Compound & Symmetry & System & Theory & Remark & Result \\
\hline
GeSi$_2$N$_4$ & No. 9 & B atom occupying a Si lattice site (BSi) (site 2 of 2), sublattice concentration 1/8 & TASK & doubtful & net spin moment of the cell 0.999 μB \\
Al$_2$CuRh(110) surface & No. 123 & film 4.2 angstroms in thickness & PBE & - & work function 4.72 eV \\